First-principles data

amorphous InGaZnO4 quenched at 270 K/ps, O atom (bonded to 1 In, 1 Ga and 1 Zn; 3.00 Å from the defect) at interstitial H (charge +1; as a hydroxyl; nearest metals In at 2.5 Å, Zn at 2.5 Å, Zn at 2.7 Å, Zn at 2.7 Å and In at 2.7 Å) by HSE06 on r²SCAN geometries (remark: such values missed their lab check; a learned potential made the glass) → quadrupole coupling C_Q of ¹⁷O 5.39 MHz
Cu in Fm-3m, Li on Cu's site by DFT-PBEsol (remark: this method missed its lab check) → isotropic principal value of the elastic dipole (positive if it expands the crystal) 0.3 eV
slab model of the tetragonal ZrO2 (110) surface (P42/nmc, free-standing, 2 cation layers), Miller indices referred to a 3.6 × 3.6 × 5.2 Å cell, 2 H2O adsorbed per 26 Å² surface cell on each side by one-shot HSE06 on r²SCAN+rVV10 orbitals and geometries (remark: not checked against measurements) → energy relative to the bulk monoclinic (P21/c) phase and free H2O at 0 K 10.7 meV per cation, energy of the crystal that it was cut from relative to the bulk monoclinic (P21/c) phase 96.6 meV per cation
(0001) surface of wurtzite CoO bearing 5.7 bridging OH groups per square nanometre, representing cobalt native oxide, reaction [C2H3O2]* + Ru(EtCp)2 → EtCp* + [C2H3O2]Ru(EtCp)* (Ru(EtCp)2 = bis(ethylcyclopentadienyl)ruthenium) at a full inhibitor layer of acetic acid (bound by AcOH + OH* → C2H3O2* + H2O; 5.7 per nm²), at a gas pressure of 10 Pa, in a 1.40 nm² simulation cell by transition-state theory on optB88-vdW//r²SCAN+rVV10 (remark: not checked against measurements; from a constrained structure, not a true saddle; the final products' energy is unknown; this method nearly closes the oxide's gap; with estimated vibrations) → log10 of the net rate per site in s⁻¹, ignoring competing reactions (150 °C) -42.8, log10 of the net rate per site in s⁻¹, ignoring competing reactions (250 °C) -34.9, log10 of the net rate per site in s⁻¹, ignoring competing reactions (350 °C) -29.5
TiO2 in its rutile form, (110) film strained 25% of the way to the lattice of SnO2, space group Imma, the ideal rutile cell's axes a ≤ b, single domain at 0 K and fixed strain by r²SCAN+rVV10 with PBEsol's Born charges and ε∞ (remark: this method missed its lab check; functionals disagree on whether it's polar; its symmetry isn't settled; undoped rutile TiO2 comes out much too soft) → lowest principal static permittivity 176, middle principal static permittivity 203, highest principal static permittivity 5040
a (110) superlattice of perovskite SrTiO3 and LaAlO3, 2 and 2 cation planes in turn, stress-free, space group P2/m by r²SCAN+rVV10 (remark: not checked against measurements) → computed band gap 2.8 eV
aqueous cleavage of the Si-O bond of SiF2-O in the ring SiF2O(SiH2O)3 (a cluster model of SiO2) by F⁻, plus 3 explicit H2O, etchant conc. 1 M, proceeding associatively by LC-ωPBE-D3(BJ)/SMD//B3LYP-D4 (remark: this method missed its lab check) → Gibbs energy barrier at 25 °C (largest rise from the reactants or any minimum reached first) 46.0 kJ/mol, log10 of the Eyring rate per bond in s⁻¹ (25 °C, 1 mol/L of etchant) 4.7
diamond cubic silicon, interstitial zinc (Zn(i)), lowest formation energy configuration for each q by DD-r²SCAN → transition level above valence band (+2/+1) 0.23 eV, pressure coefficient of the transition level's height above the valence band (+2/+1) -1 meV/GPa, pressure coefficient of the transition level's depth below the conduction band (+2/+1) -16 meV/GPa
an extra Na atom in amorphous Ta2O5, charge +1, mean over cells' lowest sites by DFT-r2SCAN (remark: a learned potential made the glass) → Bader charge of Na 0.90 e, net spin moment 0 μB
amorphous SiO2 with 4.1×10¹⁴ OH/cm², tricarbonyl(cycloheptatriene)molybdenum adsorbed on a full inhibitor layer of acetic acid (bound by AcOH + OH* → C2H3O2* + H2O; 3.4 per nm²), less one molecule per cell,, surface cell area 1.45 nm² by transition-state theory on HSE06-D3(BJ)//r²SCAN+rVV10 (remark: not checked against measurements; one patch of a glass that a learned potential made; the slab has a lower form; with estimated vibrations) → Arrhenius activation energy of molecular desorption (250 °C) 0.74 eV, log10 of the rate constant of molecular desorption in s⁻¹ (150 °C) 9.1, log10 of the rate constant of molecular desorption in s⁻¹ (250 °C) 10.8, log10 of the rate constant of molecular desorption in s⁻¹ (350 °C) 11.9
a-Al2O3/a-InGaZn4O7 interface with a nearby oxygen vacancy, 2.6 Å into the amorphous InGaZn4O7 from interface 2, total charge 0, reaction: the O vacancy + H2 → 2 H on its cations by DFT-r2SCAN (remark: one path at one site in one model; the start differs between HSE06 and r2SCAN; only H's modes are counted; not checked against measurements) → zero-point correction to the forward barrier (with hydrogen) -0.125 eV, zero-point correction to the forward barrier (with deuterium) -0.088 eV, zero-point correction to the reverse barrier (with hydrogen) -0.059 eV, zero-point correction to the reverse barrier (with deuterium) -0.042 eV, zero-point correction to the reaction energy (with hydrogen) -0.066 eV, zero-point correction to the reaction energy (with deuterium) -0.046 eV
amorphous Si40O40N18C10H14 cell representing SiOCN with 11 at.% H, one NO molecule by transition-state theory on r²SCAN on r²SCAN+rVV10 geometries (remark: not checked against measurements; the glass is a bond-switching model; the search can miss sites where the gas takes an electron or reacts; uncertain by an order of magnitude or more; a real film may be far more permeable; in some cells the top is approximate, as no saddle converged, or the gas only turns or shifts at the saddle) → log10 of the permeability in mol/(m s Pa) (dilute gas, 200 °C, median over 5 cells) -22.8, log10 of the permeability in mol/(m s Pa) (dilute gas, 400 °C, median over 5 cells) -20.5
ruthenium metal in P63/mmc, interstitial boron (B(i)), preferred site, B with 6 Ru nearest neighbors, B2H6 as B source and H2 as by-product by RPBE on rescaled r²SCAN geometries (remark: the same calculation in r2SCAN missed its lab check on heats of solution) → solution energy (without zero-point energy) 0.96 eV, solution energy (with zero-point energy from r2SCAN) 0.66 eV
gas-phase reaction Ir(C5Me5)(CO)2 → Ir(CO)2 + C5Me5 by CCSD(T)//PBE0-D3(BJ) (remark: not checked against measurements; spin-orbit coupling is treated only roughly) → bond dissociation enthalpy at 298 K 403.3 kJ/mol
reaction MoO2(acac)* → MoO(acac)* + O* on Mo(321), acac: acetylacetonate by harmonic transition-state theory on RPBE//rev-vdW-DF2 → log10 of the forward rate constant in s⁻¹ (200 °C) 11.8, log10 of the forward rate constant in s⁻¹ (300 °C) 12.0, log10 of the forward rate constant in s⁻¹ (400 °C) 12.1, log10 of the backward rate constant in s⁻¹ (300 °C, per site at unit coverages) 3.1
P→Ni substitution (P in place of Ni) at the Σ3 (111)[1-10] symmetric tilt GB in CsCl-structure NiAl, areal solute density 1/0.57 nm⁻² by DFT-r2SCAN (remark: not checked against measurements) → Rice-Wang change in the work of separation per solute atom (negative if embrittling) (solute at its most stable site on either fracture surface) -2.25 eV, change in the work of separation per area (solute at its most stable site on either fracture surface) -0.63 J/m², free-surface segregation energy from a substitutional site in bulk NiAl (negative if bound) (solute at its most stable site on either fracture surface) -3.73 eV
Ta(NH)F2(ads) → TaNF2(ads) + H(ads) on ε-TaN(10-11) (N termination) by optB88-vdW//rev-vdW-DF2 (remark: the same calculation in rev-vdW-DF2 missed its lab check) → activation barrier from the adsorbed reactant 0.95 eV
bare W(110) substrate, ordered monolayer of the phosphonic acid C4H11O3P (R-PO(OH)2 → RPO3H* + ½ H2, R = butyl), packing density 3.54 molecules/nm², 1 per supercell by rev-vdW-DF2 (remark: not checked against measurements) → reaction energy per molecule (from the uncoated surface and the gas, negative if favourable) -2.94 eV, reaction energy per area (from the uncoated surface and the gas, negative if favourable) -10.4 eV/nm², work function of the uncoated surface 5.10 eV
wurtzite gallium(III) nitride, boron at the gallium position adjacent to a vacant gallium site (B(Ga)–Va(Ga)), μ_tot(q = -1) = 2 μB, μ_tot(q = -2) = 1 μB by HSE06 + one-dimensional multiphonon theory (remark: from an extrapolated curve; other routes probably dominate; such values missed their lab check badly, and real capture can be far faster) → direct multiphonon capture cross-section at 300 K (hole capture at charge -2) 8.8e-21 cm², direct multiphonon capture cross-section at 150 K (hole capture at charge -2) 4.4e-21 cm², direct multiphonon capture cross-section at 450 K (hole capture at charge -2) 3.4e-20 cm², direct multiphonon capture coefficient at 300 K (hole capture at charge -2) 8.9e-14 cm³/s, activation energy of the capture cross-section near 300 K (hole capture at charge -2) 0.06 eV
the gas-phase dissociative ionization e⁻ + BMe2(OH2) → BMe2 + H2O⁺ + 2 e⁻ by PBE0-D3(BJ)//ωB97X-D3(BJ) (remark: not checked against measurements) → thermochemical threshold energy at 0 K 12.63 eV
titanium trialuminide in I4/mmm, free-standing wire, 0.61 nm across and running along [001],, D022 structure, 16 atoms per repeat, as Al12Ti4 by RPBE on rescaled r²SCAN geometries (remark: not checked against measurements; partly reconstructed from the ideal cut) → excess energy over the bulk crystal (0 K) 1.077 eV/atom, excess energy per nominal surface area (0 K) 1.64 J/m²
TiN(001)/a-HfO2/TiN(001) stack with 5.2 extra O atoms per nm², Hf atom (bonded to 7 O at 2.07 to 2.24 Å and 1 N at 2.73 Å; bonded to the added O; 2.6 Å into the amorphous HfO2 from the electrode's outer plane) at interstitial O (1.8 Å into the amorphous HfO2 from the electrode's outer plane) in a stack by r²SCAN ΔSCF (remark: atoms' shifts narrowly missed their lab check; one small model of the interface; the stack has a lower, rebuilt form; includes a wider rearrangement of the stack; atoms move off their sites; the frozen core made Hf's shifts 21% too large in test molecules) → core-level Hf 4f binding-energy shift (relative to the same atom without the defect) -0.15 eV
palladium in Fm-3m, solute element Cd at the (111)-oriented free surface, unreconstructed vicinal (332) surface, close-packed B-type steps (triangular microfacet), terrace width 12.7 Å, one Cd atom per 8.2 Å of step length by r²SCAN+rVV10 on rescaled PBEsol geometries (remark: not checked against measurements; run without spin, though the metal is nearly magnetic) → binding energy to the step (from its best terrace site to its best step site, positive if it gathers at steps) 0.16 eV, change in the step energy per length (on moving the Cd from the terrace to the step) -19 meV/Å, log10 of the ratio of its best step site's occupancy to its best terrace site's (dilute Boltzmann estimate at 25 °C) 2.7, log10 of the ratio of its best step site's occupancy to its best terrace site's (dilute Boltzmann estimate at 200 °C) 1.7, log10 of the ratio of its best step site's occupancy to its best terrace site's (dilute Boltzmann estimate at 400 °C) 1.2
La/Mo co-doped orthorhombic Pbcn HfO2 with 6.25% La and 3.12% Mo on the cation sites, no applied stress, one SQS realization with cell contents Hf29La2MoO64 by r²SCAN+rVV10 → volume per cation site 36.41 Å³
coincidence interface of Si-terminated CoSi2(111) with bcc Ta(110), 5:8 coincidence cell, rotation angle 24.7°, Ta strained by 0.5% and -1.5% by DFT-PBEsol (remark: not checked against measurements; an idealized interface) → work of cleaving inside the CoSi2, leaving its interfacial layer attached 3.15 J/m²
aqueous cleavage of the In-O bond of [In(OH)3-OSi(OH)3]⁻ (a cluster model of a silicate of In) by H2O2 (keeping its O-O bond), plus 3 explicit H2O, etchant conc. 1 M, route beginning with attachment of the incoming group to the metal by ωB97M-V/SMD//B3LYP-D4 (remark: this method missed its lab check; the change with temperature is unreliable; the metal has fewer neighbors than in many solids, so may react far more easily than its film; the metal may hold too few waters; ωB97M-V's barriers on metals are below measured ones; forms with a further bridge, which can be much lower, were left out) → Gibbs energy barrier at 80 °C (largest rise from the reactants or any minimum reached first) 46.6 kJ/mol, log10 of the Eyring rate per bond in s⁻¹ (80 °C, 1 mol/L of etchant) 6.0
an O vacancy with added 2 H near the interface of amorphous HfO2 on amorphous In3GaZn2O8, 0.1 Å into the amorphous HfO2 from interface 1 by DFT-HSE06 (remark: one site in one model; a lower structure may be missing; the passivant doesn't stay bonded at the defect; a nearby site is lower; a lower state of another sort isn't counted; not checked against measurements) → passivation reaction energy (negative if exothermic) exchanging atoms with H2 molecules (Fermi level at mid-gap of amorphous In3GaZn2O8) -2.78 eV
gaseous ZnCl(NEtMe) by PBE0-D3(BJ) → Zn-Cl distance (centre to ligand) 2.075 Å, Zn-N distance (centre to ligand) 1.793 Å, intrinsic atomic orbital charge on the central Zn 1.33 e, Bader charge on the central Zn 1.08 e
chlorine-on-oxygen substitutional defect in amorphous indium-gallium-zinc oxide (In:Ga:Zn molar ratio of 1:4:1), O site whose first shell was Zn (1.96, 1.98 Å), Ga (2.02 Å) and In (2.17 Å), electron chemical potential at the CBM, atomic chemical potentials set by ½Cl2 and ½O2 by DD-PBE0 (remark: a learned potential made the glass; not checked against measurements; one site in one model) → formation energy (charge +1) 2.93 eV, formation energy (charge -1) 3.12 eV
gas-phase ligand exchange Rh(cod)Cp + AlCl3 → Rh(cod)Cl + AlCpCl2, cod: 1,5-cyclooctadiene by transition-state theory with Eckart tunneling on r²SCAN-D4//ωB97X-D3(BJ) (remark: not checked against measurements; in ωB97M-V at 300 °C it's limited by the products' separation, so only an upper bound; overstated, as the saddle lies below the reactants) → log10 of the rate constant in cm³ molecule⁻¹ s⁻¹ (100 °C, high-pressure limit) -25.4, log10 of the rate constant in cm³ molecule⁻¹ s⁻¹ (200 °C, high-pressure limit) -21.7, log10 of the rate constant in cm³ molecule⁻¹ s⁻¹ (300 °C, high-pressure limit) -19.2, log10 of the rate constant in cm³ molecule⁻¹ s⁻¹ (400 °C, high-pressure limit) -17.5
clean (111) surface of platinum, one impact of a neutral 6.8 eV Xe atom, incidence angle 30° from the surface normal, impact parameters 1.76 and 1.02 Å to two top-layer Pt atoms, slab at 0 K, depth measured from the topmost host atom, positive inward by r²SCAN molecular dynamics (remark: one trajectory, not a mean) → gain in potential energy (at 377.7 fs) 1.08 eV, gain in potential energy (at 419.7 fs) 1.53 eV
ZrF3-NHZr(OH)3 + H2O2 reaction (aq, Zr–N cleavage, O–O retained, cluster model of oxidized Zr nitride surface), 3 additional explicit water molecules, 1 M etchant, alternative to the lowest pathway found, incoming group binds to the metal first by ωB97M-V/C-PCM//B3LYP-D4 (remark: this method missed its lab check; the metal has fewer neighbors than in many solids, so may react far more easily than its film; the metal may hold too few waters; ωB97M-V's barriers on metals are below measured ones; forms with a further bridge, which can be much lower, were left out) → Gibbs energy barrier at 25 °C (largest rise from the reactants or any minimum reached first) 66.3 kJ/mol